Simulation summary

hcp Sc (P6₃/mmc) was studied in RPBE, where its relaxed volume difference with respect to the rev-vdW-DF2 value equals 6.9 %. Within RPBE, black phosphorus (P) is found to have a relaxed volume difference with respect to the rev-vdW-DF2 value of 51.7 %. MnP-type IrSi (Pnma) was studied in r²SCAN+rVV10 (remark: has imaginary modes), where its relaxed volume difference with respect to the rev-vdW-DF2 value equals -2.2 %. Within RPBE, Nb (Im-3m) (remark: has imaginary modes) is found to have a relaxed volume difference with respect to the rev-vdW-DF2 value of 3.4 %.